Relaxed structures from a DFT study of a free-standing (100) film of 5 cation layers cut from cubic (Fm-3m) HfO2; bare

They can include metastable forms, forms that only their symmetry keeps from distorting, and reference structures, such as a clean host or a free molecule. Many lattices were held, and may come from another functional. Learned potentials proposed many of the starting structures, and made any amorphous part.

A film (10 Hf and 20 O atoms), relaxed in r2SCAN+rVV10:
30
Lattice="5.0398 0 0 0 5.0398 0 0 0 25.9" pbc="T T F"
O 3.546 0.631 6.992
O 1.023 1.728 6.989
Hf 0.18 0.225 7.976
Hf 2.696 2.136 7.97
O 1.422 3.744 8.901
O 3.937 3.66 8.923
O 1.607 1.188 9.387
O 4.118 1.166 9.402
Hf 0.251 2.64 10.315
Hf 2.782 4.766 10.35
O 3.886 3.433 11.599
O 1.376 3.909 11.56
O 0.815 1.443 11.821
O 3.344 0.831 11.931
Hf 2.358 2.359 12.95
Hf 4.979 4.979 12.95
O 0.82 3.342 13.965
O 1.456 0.814 14.072
O 3.926 1.351 14.345
O 3.418 3.864 14.303
Hf 4.766 2.774 15.549
Hf 2.64 0.243 15.585
O 1.187 1.596 16.511
O 1.167 4.108 16.496
O 3.742 1.416 17.001
O 3.662 3.93 16.977
Hf 0.224 0.171 17.923
Hf 2.136 2.687 17.929
O 1.727 1.016 18.911
O 0.633 3.539 18.908
